First-principles data

formula & space group & case & functional & remark & valence band maximum below the vacuum level [eV] \\
\hline
Sr2ZnO2I2 & I4/mmm & sheet, 1 layer & DFT (LDA) & - & 5.52 \\
monoclinic ScCuSe$_{2}$ & C2/m, #12 & (110) face, 11.1-Å-thick slab & DFT-r2SCAN & - & 5.38 \\
PbCdSnS3 & P3m1 & (11-20) surface, 4.0 Å film & MS0 & - & 5.20 \\
Na2Cu2ZrS4 & C2/m & (001) surface, 6.5 Å film & HSE12s & - & 3.34 \\
orthorhombic Hg$_{3}$STe$_{2}$ & Cmc2$_{1}$, #36 & (010) face, 7.7-Å-thick slab & DFT-PBEsol & - & 5.09 \\
WMoS3Se & - & sheet & N12 & doubtful & 5.65 \\
monoclinic In$_{5}$N$_{2}$As$_{2}$Sb & Cm, #8 & (010) face, 6.0-Å-thick slab & DFT-PBEsol & - & 4.97 \\
tetragonal GaAl$_{2}$BN$_{4}$ & I$\bar{4}$, #82 & (100) face, 8.5-Å-thick slab & DFT-r2SCAN & doubtful: a missing or small moment may come from starting with too little spin, or none & 5.95 \\
tetragonal MgCd$_{2}$Hg$_{2}$Se$_{5}$ & I$\bar{4}$m2, #119 & (100) face, 8.6-Å-thick slab & mTASK & - & 5.71 \\
tetragonal Cs$_{2}$MoOCl$_{5}$ & I4mm, #107 & (100) face, 3.6-Å-thick slab & DFT-PBEsol & - & 5.17 \\
K2NiF4-type Sr$_{2}$TiO$_{4}$ & - & (001) face, 12.5-Å-thick slab & DFT-PBEsol & - & 4.10 \\
monoclinic ScNbO$_{4}$ & C2/c, #15 & (010) face, 5.2-Å-thick slab & DFT-PBEsol & doubtful: the cells may differ in a second way, such as a distortion that only some of them made, so their differences needn't come from the stated change & 6.61 \\
BaGeP2 & I-42d & (110) surface, 5.1 Å film & DFT-HSE06 & - & 4.54 \\
rhombohedral Rb$_{4}$BeP$_{2}$ & R$\bar{3}$m, #166 & (11$\bar{2}$0) face, 14.4-Å-thick slab & DFT-PBEsol & - & 2.51 \\
BiSbSeTe$_{2}$ & - & P at the Sb position in a sheet, sublattice concentration 1/7 & DFT-r2SCAN & doubtful & 5.30 \\
monoclinic Bi$_{2}$In$_{2}$Sb$_{2}$Te$_{9}$ & Cm, #8 & sheet, 2L & HSE06+D3(BJ) & doubtful & 5.33 \\
orthorhombic Pb$_{3}$CdSeTe$_{3}$ & Amm2, #38 & (010) face, 13.2-Å-thick slab & DFT-PBEsol & - & 4.63 \\
CdI$_{2}$ & - & neutral Cd vacancy in a sheet, 36-atom supercell & mBEEF & - & 6.90 \\
orthorhombic AsO$_{2}$ & Pnma, #62 & sheet, 1 monolayer & rev-vdW-DF2 & - & 8.78 \\
monoclinic K$_{2}$SCl$_{6}$ & C2/m, #12 & (110) face, 11.1-Å-thick slab & PBEsol+D3 & - & 6.44 \\
AcHO2 & P21 & (100) surface, 12.7 Å film & DFT-HSE06 & - & 5.30 \\
lambda-MnO$_{2}$ & - & (001) face, 4.0-Å-thick slab & r2SCAN+rVV10 & not the ground state & 5.96 \\
tetragonal CaLa$_{2}$ThN$_{4}$ & I4/mmm, #139 & (100) face, 7.7-Å-thick slab & HSEsol & - & 3.36 \\
tetragonal LaZnPO & P4/nmm, #129 & (100) face, 10.0-Å-thick slab & N12-SX & - & 4.06 \\